single adsorbed titanium atom on (110)-oriented tantalum strained 3% in biaxial tension by RPBE (remark: not checked against measurements; functionals disagree on its spin) => hopping barrier along the easiest diffusion direction 0.325 eV
one adsorbed S atom on an Ni(100) substrate by r²SCAN+rVV10 (remark: this method missed its lab check on barriers) => hopping barrier along the easiest diffusion direction 1.101 eV
single Mo atom adsorbed on a pseudomorphic Ru bilayer on Pt(111) by RPBE (remark: not checked against measurements; the added element's arrangement is assumed) => hopping barrier along the easiest diffusion direction 0.584 eV
lone Ag adatom on biaxially stretched single-layer MoS2 (3% tensile strain) by HSE06//r²SCAN+rVV10 (remark: the same calculation in r2SCAN+rVV10 missed its lab check on barriers) => hopping barrier along the easiest diffusion direction 0.088 eV
a single Pd adatom on Ru(0001) by DFT-PBEsol (remark: the same calculation in r2SCAN+rVV10 missed its lab check on barriers) => hopping barrier along the easiest diffusion direction 0.163 eV
adsorbed Al monomer on compressively strained W(110) (3%, biaxial) by DFT-PBEsol (remark: not checked against measurements) => hopping barrier along the easiest diffusion direction 0.522 eV
adsorbed Ru monomer on compressively strained Ag(111) (3%, biaxial) by r²SCAN+rVV10 (remark: not checked against measurements) => hopping barrier along the easiest diffusion direction 0.018 eV
a single W adatom on Al(111) with W in a quarter of its top layer by DFT-PBEsol (remark: not checked against measurements; the adatom is partly embedded, or the surface buckles under it; the added element's arrangement is assumed) => hopping barrier along the easiest diffusion direction 2.226 eV, E_a for exchange with a surface atom 0.466 eV